Simulation summary

At the r2SCAN ΔSCF level, a Zn atom (neighbours O at 1.98, 2.03, 2.04 and 2.14 Å; H at 1.71 Å; nearest metal Ga at 2.84 Å; 1.71 Å from the defect) at interstitial H (charge -1; as H on metal; nearest metals Zn at 1.7 Å, Ga at 1.8 Å, Zn at 2.7 Å, Ga at 2.9 Å and Zn at 3.0 Å) in amorphous-phase InGaZnO4 (remark: not checked against measurements; a learned potential made the glass; usually not the lowest form at this charge; without the cell's charged background, about 0.2 eV higher per unit of positive charge) shows a core-level Zn 2p binding-energy shift (relative to its element's mean in the defect-free film) of -0.13 eV.